Simulation summary

3C-SiC [F4̄3m, cubic], In substituting for Si
functional: HSE
distance from the In atom to its nearest neighbour, C (charge 0): 2.10 Å
displacement of the In atom from the lattice site (charge 0): 0.03 Å
distance from the In atom to its nearest neighbour, C (charge -1): 2.12 Å
displacement of the In atom from the lattice site (charge -1): 0.00 Å

diamond (C), substitutional In atom
functional: DD-RSH-CAM
distance from the In atom to its nearest neighbour, C (charge +1): 1.89 Å
displacement of the In atom from the lattice site (charge +1): 0.02 Å
distance from the In atom to its nearest neighbour, C (charge 0): 1.88 Å
displacement of the In atom from the lattice site (charge 0): 0.02 Å
distance from the In atom to its nearest neighbour, C (charge -1): 1.89 Å
displacement of the In atom from the lattice site (charge -1): 0.01 Å